Simulation summary

Calculations on an interstitial N2 in amorphous InGaZnO_x (In:Ga:Zn = 10:1:1) (mean of sites neighboring voids, ε_F at the CBM, chemical potential set by N2 gas) with HSE (remark: a learned potential made the glass; not checked against measurements; without dispersion) yield a formation energy in charge state 0 of 1.51 eV.

With RPBE//rev-vdW-DF2, we obtain for CH3CH2CHC adsorbed on Si-terminated ZrSi2(021) (axes c < a < b) (remark: the same calculation in rev-vdW-DF2 missed its lab check) a formation energy ΔE_f with respect to gaseous CH4 and H2 of 4.43 eV.

Calculations on a single water molecule incorporated molecularly or as two hydroxyl groups in amorphous indium gallium zinc oxide (In:Ga:Zn = 2:1:1) (at a site beside a void where it rests at charge 0 as two hydroxyls, with O bonded to Zn at 1.97 Å, Zn at 2.04 Å, Ga at 2.08 Å, and O bonded to Zn at 2.01 Å, In at 2.23 Å, In at 2.35 Å, Fermi level at the conduction band minimum, against water vapour) with DD-PBE0 (remark: a learned potential made the glass; not checked against measurements, and a related check on crystals missed; without dispersion; one site in one model; includes a lasting rearrangement of the glass) yield a formation energy in charge state 0 of -0.76 eV.

Calculations on SiBrI adsorbed on Si-terminated C49-TiSi2(021) (axes a < c < b) with optB88-vdW//rev-vdW-DF2 (remark: the same calculation in rev-vdW-DF2 missed its lab check) yield a ΔE_form (ref. HBr(g), SiH4(g), HI(g), H2(g)) of -2.37 eV.

With optB88-vdW//rev-vdW-DF2, we obtain for Rh(EtCp) adsorbed on Rh(211) (remark: the same calculation in rev-vdW-DF2 missed its lab check) an E_f [reference phases: Rh(s), CH4(g), H2(g)] of 4.71 eV.

Calculations on NH2NH adsorbed on Mo(110) precovered with 8.9 Cl per nm² (1.12 nm² cell) with RPBE//rev-vdW-DF2 (remark: the same calculation in rev-vdW-DF2 missed its lab check on clean surfaces; the layer rearranges into a higher form than its reference, and a lower one may exist) yield a formation energy ΔE_f with respect to gaseous NH3 and H2 of 2.53 eV and an adsorption energy penalty vs. the clean surface (positive = weaker binding) of 1.97 eV.

With DD-PBE0, we obtain for interstitial oxygen in amorphous InGaZnO4 quenched at 3 K/ps (peroxo site, q = 0 geometry: d(O–Ga) = 2.02 Å, d(O–In) = 2.22 Å, d(O′–In) = 2.16 and 2.24 Å, E_F = E_C, vs. ½O2) (remark: a learned potential made the glass; not checked against measurements, and a related check on crystals missed; one site in one model) a formation energy in charge state 0 of 1.29 eV and a formation energy in charge state -2 of -1.55 eV.

With RPBE//rev-vdW-DF2, we obtain for SiBrCl2 on Si-terminated TiSi(210) (b < c < a setting) (remark: the same calculation in rev-vdW-DF2 missed its lab check) a ΔE_form (ref. HCl(g), SiH4(g), HBr(g), H2(g)) of -2.72 eV.

With r2SCAN+rVV10//rev-vdW-DF2, we obtain for MoCp adsorbed on Si-terminated Mo5Si3(110) (remark: the same calculation in rev-vdW-DF2 missed its lab check) an E_f [reference phases: Mo(s), CH4(g), H2(g)] of 4.78 eV.

Calculations on adsorbed N atom on Cu(111) with rev-vdW-DF2 (remark: this method missed its lab check) yield a formation energy ΔE_f with respect to gaseous NH3 and H2 of 2.13 eV.

Calculations on SiIOC(CH3)(CHC(CH3)(O)) on CoSi2(111), Si termination with r2SCAN+rVV10//rev-vdW-DF2 (remark: the same calculation in rev-vdW-DF2 missed its lab check) yield a ΔE_form against gas-phase CH4, H2O, SiH4, HI and H2 of 2.63 eV.

Calculations on the N-for-O substitution in amorphous Ga-Zn oxide with 1 Ga to every 1 Zn (Fermi level at the conduction band edge, reference states ½N2 and ½O2, oxygen site with original nearest neighbors Ga (1.79 Å) and Zn (1.90, 1.95 Å)) with DD-PBE0 (remark: a learned potential made the glass; not checked against measurements, and a related check on crystals missed; a single hole may be bound too weakly; one site in one model) yield a formation energy in charge state 0 of 4.57 eV.